[BEEF-vdW on rev-vdW-DF2 geometries] bare Cu(100) substrate, ordered monolayer of the thiol C4H10S (R-SH → RS* + ½ H2, R = butyl), 3.94 molecules per nm², 1 per cell (remark: this kind of calculation missed its lab check; without the metal adatoms that real thiolates bind; such changes were mostly too negative): change in work function on coating = -1.46 eV
[optB88-vdW on rev-vdW-DF2 geometries] bare Au(111), ordered monolayer of the carboxylic acid C19H38O2 (R-COOH → RCOO* + ½ H2, R = octadecyl), 3.92 molecules per nm², 2 per cell (remark: this kind of calculation missed its lab check; such changes were mostly too negative; noisy by about 0.05 eV; without the herringbone reconstruction): change in work function on coating = -0.70 eV